Calculated properties

crystal, space group, system, method, remark, net spin moment of the cell [μB], largest spin moment on one atom [μB]
scandium indium aluminum nitride (ScInAl2N4), No. 156, "neutral missing aluminum atom (v_Al) (site 1 of 4), 48-atom cell", HSE06, -, 3, 0.713
Na2H4NiSe2O10, P-1, "Nb substituting for Se, 1 in 4", LDA+U, -, 3, 1.720
BaZrGeO5, No. 15, "antimony incorporated on the germanium sublattice (Sb_Ge), 1 in 4", SCAN+rVV10, -, 1, 0.197
K3YCl6, R-3, "neutral Cl interstitial, 30-atom cell", MS-B86bl, -, 1, 0.374
cesium nickel sulfide (Cs2Ni3S4), No. 194, "bromine incorporated on the sulfur sublattice (Br_S) (site 1 of 2), 1 in 16", r²SCAN, -, 1, 0.266
lithium mercury bromide (Li2HgBr4), No. 111, "gallium incorporated on the mercury sublattice (Ga_Hg), 1 in 4", GGA-PBEsol, doubtful, 0.209, 0.016
MgCdZn2O4, P2/m, "Ag substituting for Cd, 1 in 4", GGA-PBEsol, doubtful, 0.314, 0.093
strontium aluminum niobium oxide (Sr2AlNbO6), No. 87, "neutral missing aluminum atom (v_Al), 40-atom cell", GGA-PBEsol, "doubtful: the moment doesn't fit the electron count, so bands are partly filled on this k-mesh", 1.754, 0.309